compound  space group  method  remark  K0 [GPa]
MoRh2Al  P4/mmm  PBEsol  -  252
MnNi₂  I4₁/amd  MACE-MPA-0 (machine-learned potential)  -  160
CdCoO₂  P4/mmm  PBEsol  -  167
ordered InP₀.₁₂₅As₀.₈₇₅  R3m  MACE-MPA-0 (machine-learned potential)  -  55
TiNb2Cu  P4mm  PBEsol  -  156
Ca₃MgF₈  Immm  HSE06  -  73
CuPt₂NiAl₄  Pmmm  MACE-MPA-0 (machine-learned potential)  doubtful: it relaxed to a cell whose proportions differ from the given one's by over 8%  173
YSc₂N₃  Cmcm  PBEsol  -  157
Sn6SiGe3  Imm2  PET-OMAD-S (machine-learned potential)  -  49
Ta₂NbVO₁₀  P4̄m2  PET-OMAD-S (machine-learned potential)  -  113
Al₂Se₂Te  I4₁md  PET-OMAD-S+D3(BJ) (machine-learned potential)  -  26
ordered Cd₂Se₀.₅S₀.₅Po  I4̄  WC  -  46